DFT results

With r²SCAN+U, we obtain for orthorhombic nickel chromite (space group Ima2, orthorhombic) (at 600 K) a lattice contribution to the thermal conductivity parallel to a of 6.7 W m⁻¹ K⁻¹, a lattice contribution to the b-axis thermal conductivity of 6.0 W m⁻¹ K⁻¹ and a c-axis phonon thermal conductivity kph of 8.7 W m⁻¹ K⁻¹.
With r²SCAN, we obtain for monoclinic Ba4 O12 Ru3 Yb1 (space group Cm, monoclinic) (at 300 K) a lattice contribution to the thermal conductivity parallel to a of 2.1 W m⁻¹ K⁻¹, a lattice contribution to the b-axis thermal conductivity of 2.0 W m⁻¹ K⁻¹ and a c-axis phonon thermal conductivity kph of 2.0 W m⁻¹ K⁻¹.
With r²SCAN, we obtain for triclinic Al2 Ba1 S6 Si1 (space group P1, triclinic) (at 300 K) a lattice thermal conductivity of 1.3 W m⁻¹ K⁻¹, a lattice thermal conductivity without isotope scattering of 1.3 W m⁻¹ K⁻¹, a lattice thermal conductivity including grain-boundary scattering (100 nm grains) of 1.0 W m⁻¹ K⁻¹, a lattice thermal diffusivity of 0.83 mm²/s, a CV/V of 1.52 MJ/(m³ K) and an anharmonic phonon linewidth as a percentage of phonon frequency (weighted by heat capacity) of 2.2.
Calculations on SnSi2O6 (space group C2/c) (at 300 K) with r²SCAN yield a lattice contribution to the thermal conductivity parallel to a of 11 W m⁻¹ K⁻¹, a lattice contribution to the b-axis thermal conductivity of 12 W m⁻¹ K⁻¹ and a c-axis phonon thermal conductivity kph of 16 W m⁻¹ K⁻¹.
Calculations on tetragonal Ag1 Al1 O4 Zn2 (space group I-42m, tetragonal) (at 600 K) with r²SCAN yield a lattice contribution to the thermal conductivity parallel to a of 2.1 W m⁻¹ K⁻¹, a lattice contribution to the b-axis thermal conductivity of 2.1 W m⁻¹ K⁻¹ and a c-axis phonon thermal conductivity kph of 1.7 W m⁻¹ K⁻¹.
Calculations on rhombohedral Hf2 In1 O12 P3 (space group R-3c, rhombohedral) (at 300 K) with r²SCAN yield a lattice contribution to the thermal conductivity parallel to a of 0.94 W m⁻¹ K⁻¹, a lattice contribution to the b-axis thermal conductivity of 0.94 W m⁻¹ K⁻¹ and a c-axis phonon thermal conductivity kph of 1.1 W m⁻¹ K⁻¹.
Calculations on hexagonal Ru3 Ta1 (space group P-6m2, hexagonal) (at 600 K) with r²SCAN (remark: metallic, and in good metals electrons carry most of the heat; by r2SCAN, their part is 32 W/(m K) at 300 K; the lattice part leaves out scattering by electrons, so may be too high) yield a lattice thermal conductivity of 6.2 W m⁻¹ K⁻¹, a lattice thermal conductivity without isotope scattering of 6.4 W m⁻¹ K⁻¹, a lattice thermal conductivity including grain-boundary scattering (100 nm grains) of 5.4 W m⁻¹ K⁻¹, a lattice thermal diffusivity of 2.2 mm²/s, a CV/V of 2.79 MJ/(m³ K) and an anharmonic phonon linewidth as a percentage of phonon frequency (weighted by heat capacity) of 1.7.
With r²SCAN, we obtain for TaPt3 (space group Pmmn) (at 600 K) (remark: metallic, and in good metals electrons carry most of the heat; by r2SCAN, their part is 22 W/(m K) at 300 K; the lattice part leaves out scattering by electrons, so may be too high) a lattice contribution to the thermal conductivity parallel to a of 3.0 W m⁻¹ K⁻¹, a lattice contribution to the b-axis thermal conductivity of 3.2 W m⁻¹ K⁻¹ and a c-axis phonon thermal conductivity kph of 2.6 W m⁻¹ K⁻¹.
With r²SCAN, we obtain for hexagonal Al5 Co2 (space group P63/mmc, hexagonal) (at 300 K) (remark: metallic, and in good metals electrons carry most of the heat; the lattice part leaves out scattering by electrons, so may be too high) a lattice contribution to the thermal conductivity parallel to a of 6.9 W m⁻¹ K⁻¹, a lattice contribution to the b-axis thermal conductivity of 6.9 W m⁻¹ K⁻¹ and a c-axis phonon thermal conductivity kph of 8.9 W m⁻¹ K⁻¹.
With r²SCAN+rVV10, we obtain for orthorhombic Cu1 K2 S4 V1 (space group Fddd, orthorhombic) (at 300 K) a lattice contribution to the thermal conductivity parallel to a of 2.1 W m⁻¹ K⁻¹, a lattice contribution to the b-axis thermal conductivity of 0.85 W m⁻¹ K⁻¹ and a c-axis phonon thermal conductivity kph of 0.65 W m⁻¹ K⁻¹.
With r²SCAN, we obtain for Eu2H3Cl (space group P-3m1) (at 300 K) a lattice contribution to the thermal conductivity parallel to a of 3.3 W m⁻¹ K⁻¹, a lattice contribution to the b-axis thermal conductivity of 3.3 W m⁻¹ K⁻¹ and a c-axis phonon thermal conductivity kph of 2.1 W m⁻¹ K⁻¹.
Calculations on orthorhombic neodymium oxytungstate (space group P212121, orthorhombic) (at 600 K) with r²SCAN yield a lattice contribution to the thermal conductivity parallel to a of 1.8 W m⁻¹ K⁻¹, a lattice contribution to the b-axis thermal conductivity of 1.8 W m⁻¹ K⁻¹ and a c-axis phonon thermal conductivity kph of 1.8 W m⁻¹ K⁻¹.
Calculations on monoclinic Cl8 Na2 Ti3 (space group C2/m, monoclinic) (at 300 K) with r²SCAN+U yield a lattice contribution to the thermal conductivity parallel to a of 1.9 W m⁻¹ K⁻¹, a lattice contribution to the b-axis thermal conductivity of 1.9 W m⁻¹ K⁻¹ and a c-axis phonon thermal conductivity kph of 1.5 W m⁻¹ K⁻¹.
Calculations on rhombohedral Ba1 Ge7 P12 (space group R-3, rhombohedral) (at 300 K) with r²SCAN yield a lattice contribution to the thermal conductivity parallel to a of 3.8 W m⁻¹ K⁻¹, a lattice contribution to the b-axis thermal conductivity of 3.8 W m⁻¹ K⁻¹ and a c-axis phonon thermal conductivity kph of 2.8 W m⁻¹ K⁻¹.
Calculations on tetragonal Mn1 Sn1 Sr1 (space group P4/nmm, tetragonal) (at 600 K) with r²SCAN yield a lattice thermal conductivity of 1.9 W m⁻¹ K⁻¹, a lattice thermal conductivity without isotope scattering of 1.9 W m⁻¹ K⁻¹, a lattice thermal conductivity including grain-boundary scattering (100 nm grains) of 1.5 W m⁻¹ K⁻¹, a lattice thermal diffusivity of 1.3 mm²/s, a CV/V of 1.46 MJ/(m³ K) and an anharmonic phonon linewidth as a percentage of phonon frequency (weighted by heat capacity) of 2.3.
Calculations on apatite-type Ca5(PO4)3Br (at 300 K) with r²SCAN yield a lattice contribution to the thermal conductivity parallel to a of 1.4 W m⁻¹ K⁻¹, a lattice contribution to the b-axis thermal conductivity of 1.4 W m⁻¹ K⁻¹ and a c-axis phonon thermal conductivity kph of 1.6 W m⁻¹ K⁻¹.